Simulation summary

## InGaZnO4 quenched into the amorphous state at 270 K ps⁻¹, O atom (of a hydroxyl; neighbours Zn at 2.06 Å (which has 4 O), In at 2.11 Å (5 O), Zn at 2.26 Å (5 O); H at 0.978 Å; 0.98 Å from the defect) at interstitial H (charge +1; as a hydroxyl; nearest metals Zn at 2.2 Å, Ga at 2.4 Å, Zn at 2.6 Å, Zn at 2.7 Å and In at 2.7 Å)
r2SCAN with half a core hole results
remark: such values missed their lab check; a learned potential made the glass
O K-edge XAS onset shift vs. the same atom in the defect-free structure: 1.55 eV
change in oxygen K-edge X-ray absorption centroid energy from that of the same atom without the defect: 1.07 eV